DFT results

Task: estimate the r²SCAN result for MgTiNi2Sb2 [R3m, rhombohedral].
Answer: crystallographic density D_x 6.79 g/cc and E_coh per atom 4.07 eV per atom

Q: What does r²SCAN give for LiTlAlF5 [Pc, monoclinic]?
A: The formation energy is -3.19 eV per atom.

Q: What does HSE give for MgInBr3 [Pnma, orthorhombic]?
A: The calculated electronic band gap is 2.45 eV.

Q: What does r²SCAN give for Mn2Ge3 [P-3m1, trigonal]?
A: The net spin moment is 0.00 μ_B/atom.

Task: estimate the r²SCAN result for PaSbAs [P4/nmm, tetragonal].
Answer: net spin moment 0.00 μ_B/atom

Q: What does r²SCAN+rVV10 give for Li5Fe2N4 [I222, orthorhombic]?
A: The crystallographic density D_x is 3.22 g/cc, the energy relative to competing phases is 39 meV per atom and the E_coh per atom is 3.88 eV per atom.

Q: What does an optimally tuned hybrid give for MgSiO3 (magnesium metasilicate) [Pna2_1, orthorhombic]?
A: The calculated electronic band gap is 8.95 eV.
In experiments on MgSiO3 (enstatite, Pbca), the band gap is 8.8 eV (300 K, normal-incidence specular reflectance).

Task: estimate the r²SCAN+U result for K2LiCrF6 [P4/mmm, tetragonal].
Answer: volume 13.3 Å^3/atom

Task: estimate the r²SCAN result for Lu(OH)F2 [Pnma, orthorhombic].
Answer: volume 10.3 Å^3/atom

Q: What does GGA-PBE give for LaCuPdO4 [C2/c, monoclinic]?
A: The net spin moment is 0.00 μ_B/atom.

Task: estimate the HSEsol result for LaHTe [P6_3/mmc, hexagonal].
Answer: calculated electronic band gap 2.55 eV

Task: estimate the r²SCAN result for Ti5CrSb2 [P-4m2, tetragonal].
Answer: crystallographic density D_x 6.41 g/cc, energy relative to competing phases 70 meV per atom, E_coh per atom 4.36 eV per atom and electronic DOS g(E_F) 1.07 per eV per atom

Q: What does r²SCAN give for CsTl4F5 [R-3m]?
A: The net spin moment is 0.00 μ_B/atom.

Task: estimate the HSE result for BaGaSnH [P3m1, trigonal].
Answer: calculated electronic band gap 0.81 eV

Task: estimate the r²SCAN result for Mn5As2Se2 [P-4m2, tetragonal] (remark: the magnetic order is undecided).
Answer: net spin moment 0.00 μ_B/atom

Q: What does r²SCAN give for Lu10MgMn12C18 [I-43m, cubic]?
A: The calculated electronic band gap is 0.00 eV.

Task: estimate the r²SCAN+rVV10 result for LiSnBr3 [R-3c, rhombohedral].
Answer: formation energy -1.12 eV per atom

Q: What does r²SCAN give for Ce3PaSc2 [I4_1/amd, tetragonal] (no spin)?
A: The bulk modulus K is 46 GPa.

Task: estimate the HSE result for Na4P2S6 (sodium hexathiohypodiphosphate) [C2/m, monoclinic].
Answer: calculated smallest valence-to-conduction band separation at the same k-point 4.23 eV, crystallographic density D_x 2.07 g/cc and energy relative to competing phases -48 meV per atom

Task: estimate the r²SCAN+rVV10 result for RbCl3 [P4/mmm, tetragonal].
Answer: volume 39.3 Å^3/atom

Q: What does r²SCAN+rVV10 give for As2PoTe2 [P2_1/c, monoclinic]?
A: The formation energy is 0.04 eV per atom.

Task: estimate the r²SCAN result for Mn5SiB2 [I4/mcm].
Answer: crystallographic density D_x 6.64 g/cc, E_coh per atom 4.50 eV per atom and electronic DOS g(E_F) 0.52 per eV per atom

Task: estimate the HSE result for Ag3SI [R3].
Answer: calculated electronic band gap 1.53 eV
As measured, Ag3SI (β, Pm-3m) has an optical gap of 1.11 eV (298 K, annealed, photoacoustic spectroscopy).

Q: What does r²SCAN+D4 give for PaXeF9 [P-1, triclinic]?
A: The crystallographic density D_x is 5.06 g/cc.